First-principles data

At the DFT-r2SCAN level, Mg4P6N12Se (I-43m) shows an electron polaron coupling constant α of 1.15, a polaron binding energy for electrons of 109 meV, a polaron effective mass m*_p (electron) of 0.58 m₀ and an average longitudinal optical (LO) phonon energy of 94 meV.

At the DFT-r2SCAN level, 10H-zinc sulphide (P63mc) shows an electron polaron coupling constant α of 0.533, a polaron binding energy for electrons of 23 meV, a polaron effective mass m*_p (electron) of 0.22 m₀ and an average longitudinal optical (LO) phonon energy of 42 meV.